Calculated properties

## TiRhSi [Pnma], r2SCAN structure, axes b < a < c
HSE06 + Boltzmann transport with a constant mean free path results
remark: not checked against measurements
transverse ordinary magnetoresistance Δρ/ρ0 (three-axis mean, B × mean free path = 100 T·nm): 1.3 %
transverse ordinary magnetoresistance Δρ/ρ0 (three-axis mean, B × mean free path = 1000 T·nm): 32 %
longitudinal orbital magnetoresistance Δρ/ρ at Bℓ = 100 T nm, averaged over three axes: 0.71 %
longitudinal orbital magnetoresistance Δρ/ρ at Bℓ = 1000 T nm, averaged over three axes: 16 %